Computed values

We ran r²SCAN+rVV10//rev-vdW-DF2 on SiH₃ adlayer on the Si/Ti-terminated Ti₅Si₃(0001) surface (1.44 nm² surface supercell) (remark: not checked against measurements; run without spin, with rev-vdW-DF2's change with spin added; the program warned about an electronic state) and found that its mean formation energy per adsorbate at 0.7 per nm², against SiH₄(g) and H₂(g) is -2.20 eV, its mean formation energy per adsorbate at 2.8 per nm², against SiH₄(g) and H₂(g) is -1.84 eV, its mean formation energy per adsorbate at 3.5 per nm², against SiH₄(g) and H₂(g) is -1.60 eV and its mean formation energy per adsorbate at 6.3 per nm², against SiH₄(g) and H₂(g) is -1.08 eV.
We ran LAK on r²SCAN geometries on an O atom (bonded to 4 Zn; 2.82 Å from the defect) at an O vacancy (charge 0; the missing O was bonded to 1 In, 1 Ga and 2 Zn; nearest metals Ga at 1.6 Å, Zn at 1.7 Å, In at 2.4 Å, Zn at 2.6 Å and Zn at 3.3 Å) in In-Ga-Zn oxide (amorphous, 1:1:4 metal atomic ratio) (remark: such values missed their lab check; a learned potential made the glass) and found that its NQCC C_Q for ¹⁷O is -2.60 MHz.
When Al(EtCp)I2 adsorbed on Al/Ir-terminated IrAl(110) is calculated with r²SCAN+rVV10//rev-vdW-DF2 (remark: the same calculation in rev-vdW-DF2 missed its lab check), the adsorption energy E_ads (negative = bound) is -4.14 eV and the formation energy (reference phases: Al(s), CH₄(g), HI(g), H₂(g)) is 1.53 eV.
We ran r²SCAN+rVV10 on a surface Ni atom (bonded to 6 Al and 4 Ni, and to W of the adsorbate; 0.1 Å below the adsorbate-free surface's top heavy atom) beside reacted W(CO)6 (split into C5O5W (on Al and Ni) and CO (on Ni)) on clean (110)-oriented NiAl surface (θ = 1.08 nm⁻²) (remark: other products may be lower) and found that its shortest Ni–Al bond length is 2.40 angstrom, its longest Ni–Al bond is 2.51 angstrom, its d_min(Ni–Ni) is 2.80 angstrom, its longest Ni–Ni bond is 2.92 angstrom and its Ni–W bond length to the adsorbate is 2.87 angstrom.